According to r²SCAN+rVV10, ordered TlIn0.5Ga0.5Te2 [I-42m] has a net spin moment of 0.00 μB/atom.

According to DFT-r2SCAN, Hf3 N1 O1 [R3c] has a net spin moment of 0.00 μB/atom.

According to DFT-r2SCAN, Sc12Ni6Si [Im-3] has a net spin moment of 0.00 μB/atom.

According to DFT-r2SCAN, Ga2 Ni9 W1 [P4/mmm] has a net spin moment of 0.00 μB/atom.

According to DFT-r2SCAN, Sc6 Se5 Si1 [C2/m] has a net spin moment of 0.00 μB/atom.

According to optB86b-vdW, Mo1 S6 Ta2 [Cm] has a net spin moment of 0.00 μB/atom.

According to r²SCAN+U, Fe8 Mn1 O16 Zn3 [P-4m2] has a net spin moment of 0.00 μB/atom.

At the r²SCAN+U level, O4 Sc1 Ti1 V1 [P41] shows a net spin moment of 0.00 μB/atom.